DFT results

Within SCAN0, triclinic Tl5In3Zr2Te8 in No. 1 (remark: doubtful: it includes the strain energy of another functional's geometry) is found to have an energy of mixing from Tl4ZrTe4 and In4ZrTe4 in the C2/m structure of -5.846 meV/atom.
Within r2SCAN, triclinic TlIn3ZrTe4 in No. 2 is found to have an energy of mixing from Tl4ZrTe4 and In4ZrTe4 in the C2/m structure of -3.411 meV/atom.
Within SOGGA11, triclinic Tl2In2ZrTe4 in No. 2 (remark: doubtful: it includes the strain energy of another functional's geometry) is found to have an energy of mixing from Tl4ZrTe4 and In4ZrTe4 in the C2/m structure of 8.879 meV/atom.